[optB88-vdW on rev-vdW-DF2 geometries] clean Cu(111), ordered monolayer of the thiol C12H26S (R-SH → RS* + ½ H2, R = dodecyl), surface density 5.21 molecules per nm², 2 in each cell (remark: this kind of calculation missed its lab check; without the metal adatoms that real thiolates bind; such changes were mostly too negative; noisy by about 0.05 eV): change in work function after coating (Δφ) = -1.33 eV